Simulation summary

amorphous form of InGaZnO$_4$, In atom (bonded to 5 O; to 6 O without the defect; 2.45 Å from the defect) at an O vacancy holding one H (charge +1; as H on metal; the missing O was bonded to 1 In, 1 Ga and 1 Zn; nearest metals Zn at 2.0 Å, Ga at 2.0 Å, In at 2.5 Å, Ga at 2.7 Å and Ga at 3.1 Å) by LAK on r2SCAN geometries (remark: such values missed their lab check, which had only other elements; a learned potential made the glass) => quadrupole coupling C_Q of ¹¹⁵In 247 MHz
amorphous In2O3, In atom (bonded to 6 O at 2.14 to 2.32 Å), defect-free, quenched sample 2 by r2SCAN with semicore states (remark: such values missed their lab check, which had only other elements; a learned potential made the glass; the sign means little, as η is near 1) => quadrupole coupling C_Q of ¹¹⁵In -130 MHz
amorphous In-Ga-Zn oxide (In:Ga:Zn = 4:2:3), In atom (bonded to 6 O at 2.09 to 2.40 Å), defect-free, quenched sample 5 by LAK on r2SCAN geometries (remark: such values missed their lab check, which had only other elements; a learned potential made the glass) => quadrupole coupling C_Q of ¹¹⁵In 195 MHz
In-Ga-Zn oxide (amorphous, 4:1:1 metal atomic ratio), In atom (bonded to 6 O at 2.07 to 2.43 Å), quenched sample no. 1, free of defects by LAK on r2SCAN geometries (remark: such values missed their lab check, which had only other elements; a learned potential made the glass) => quadrupole coupling C_Q of ¹¹⁵In 255 MHz